Simulation summary

rev-vdW-DF2 predicts that Ru(acac)2* → Ru(acac)* + acac* on Ru(0001) (acac: acetylacetonate) (remark: this method puts whole depositions too far uphill) has a reaction energy E_rxn, non-interacting separate adsorbates of 0.21 eV. RPBE + defect scattering theory predicts that interstitial oxygen in TiSi2 [Cmcm] (remark: not checked against measurements) has an isotropic average of the dilute-limit defect resistivity per at.% of 39.7 μΩ cm per at.%. harmonic transition-state theory on RPBE//rev-vdW-DF2 predicts that the bond scission of adsorbed SiF4 that gives SiF3* and F* on iridium (111) has a 300 °C reverse rate constant per site at unit coverages, log10(k/s⁻¹) of 6.9 and a log10 of the reactive sticking probability at 300 °C of -16.4. ωB97M-V//ωB97X-D3(BJ) gives the reactant complex of the gas-phase reaction Al(CH3CH(CH3)O)(CH3)2 + SiH(OSiH3)3 → AlH(CH3CH(CH3)O)(CH3) + Si(CH3)(OSiH3)3 (singlet; second reactant: a molecular model of a hydride; surface modeled: silica) (remark: not checked against measurements) a H − H(separated reactants) at 298 K of -96.2 kJ mol⁻¹.